According to DFT (r2SCAN), Ir3Hg2Zn (space group P4/mmm, #123) has a bulk modulus of 198 GPa.
According to r2SCAN+rVV10, SbAs7 (space group R3, #146) has a density of 5.43 g/cm³, an energy above competing phases of 50 meV/atom and a cohesive energy of 2.98 eV/atom.
At the DFT-PBE level, Ni3InH (space group P63/mmc, #194) shows a volume of 10.8 Å³ per atom.
At the r2SCAN+rVV10 level, CsMoCl4 (space group P4/mbm, #127) shows an energy of formation of -1.61 eV per atom.
When K2Si2O5 (phase not stated) is measured, the density is 2.456 g/cm³ (298 K). According to DFT (r2SCAN), K2Si2O5 (space group Aea2, #41) has a density of 2.41 g/cm³, an energy above competing phases of 26 meV/atom and a cohesive energy of 5.51 eV/atom.
At the DFT-PBE level, SrAu2Al2 (space group P4/nmm, #129) shows a calculated band gap of 0.00 eV.
According to r2SCAN+D4, C5H2N3Cl (space group P1, #1) has an energy above competing phases of 519 meV/atom.
At the DFT (r2SCAN) level, K3RuO3 (space group Cmcm, #63) shows an energy of formation of -1.36 eV per atom.
At the DFT (r2SCAN) level, (CNCl)3(CO2) (space group Pmm2, #25) shows a net moment of 0.00 μB per atom.
According to DFT (r2SCAN), Li2Mg5Ni3O10 (space group P1, #1) has a calculated band gap of 0.83 eV.
At the DFT-PBE level, HfTiSi (space group I4/mmm, #139) shows a largest atomic moment of 0.05 μB, a magnetisation of 0.02 T and a size of the spin polarisation at Fermi level of 0.0 %.
At the DFT (r2SCAN) level, MoSi2-type Ti2Zn (space group I4/mmm) shows a volume of 16.1 Å³ per atom.
According to DFT (r2SCAN), BaFe4S7 (space group P1, #1) has a net moment of 0.00 μB per atom.
According to r2SCAN+rVV10, HfOF2 (space group I4122, #98) has a net moment of 0.00 μB per atom.
According to PBEsol+DMFT at 600 K, paramagnetic, K2TcCl6 (space group Fm-3m) (double counting: following, kelvin: 600) has a paramagnet's largest lasting local moment along one axis by DMFT of 2.7 μB and a largest instantaneous local moment along one axis by DMFT of 2.98 μB.
According to DFT (r2SCAN), MnRuSb (space group P4/nmm, #129) has an energy of formation of -0.24 eV per atom.
According to r2SCAN+U, CaMnF3 (space group Pm-3m, #221) has a net moment of 0.00 μB per atom.
According to r2SCAN+rVV10, CsMo2FeAs3 (space group P21/m) (remark: the magnetic order is undecided) has a largest atomic moment of 2.41 μB, a magnetisation of 0.00 T, a size of the spin polarisation at Fermi level of 0.0 % and a lead of parallel spins over the best other order of -2 meV per magnetic atom.
According to DFT (r2SCAN), α-CaGe2 has a volume of 23.4 Å³ per atom.
According to DFT (r2SCAN), the (112) surface of CeRu2B2C (space group I4/mmm) has a work function of 3.91 eV.
According to DFT-PBE, Cs4Ag3SrF12 (space group Im-3) has a largest atomic moment of 0.50 μB, a magnetisation of 0.03 T and a lead of parallel spins over the best other order of -6 meV per magnetic atom.
According to DFT (r2SCAN), Mn5FeGa2 (space group P-4m2, #115) has a density of 7.45 g/cm³, a cohesive energy of 3.46 eV/atom and a states at Fermi level of 0.45 per eV per atom.
According to DFT (r2SCAN), LaHgAlTe4 (space group I222, #23) has a density of 6.41 g/cm³, an energy above competing phases of 72 meV/atom and a cohesive energy of 3.31 eV/atom.
At the PBE0 level, Li5Cr8Mo3O19 (space group P1, #1) shows a largest atomic moment of 2.42 μB and a magnetisation of 0.10 T.
According to r2SCAN+U, CrVO(PO4) (space group C2/c, #15) has a lead of parallel spins over the best other order of -175 meV per magnetic atom.
At the DFT-PBE level, GdPd2Sn (space group Fm-3m) shows a net moment of 0.00 μB per atom.
In the lab, BaFeF4 (Cmc21) shows a density of 4.74 g/cm³. According to r2SCAN+U, BaFeF4 (space group I4/mcm) has a density of 4.38 g/cm³.
According to r2SCAN+D4, 2H-MoS2 has an exfoliation energy of 20.1 meV/Å².
At the HSE06+D3 level, Mn2CrHf2N5 (space group R3m) shows a calculated least direct gap of 2.35 eV and a density of 8.58 g/cm³.
According to DFT (r2SCAN), Hf3Co (space group I-42m) has a net moment of 0.08 μB per atom.
According to DFT (r2SCAN), MnPtGe (space group Pnma) has a density of 11.04 g/cm³, an energy above competing phases of 21 meV/atom, a cohesive energy of 4.75 eV/atom and a states at Fermi level of 0.29 per eV per atom.
According to r2SCAN+U, Mn3Al8O18 (space group R-3, #148) has a shear modulus of 162 GPa and a Young's modulus of 399 GPa.